DFT results

With HSE03, we obtain for Ti4ZnInC2 (titanium zinc indium carbide) (P-6m2) a calculated Eg of 0.00 eV.
With r2SCAN meta-GGA, we obtain for Pb2CdSnS4 (lead cadmium tin sulfide) (R-3m) (cell parameters taken from Pb2CdSnSe4) a lowest zone-centre optic mode frequency (negative when imaginary) of -88.45 cm⁻¹.